Computed values

| Formula | Functional | net magnetic moment μ [μB per atom] |
|---|---|---|
| hexagonal Hg₂NBr | r²SCAN+rVV10 | 0.00 |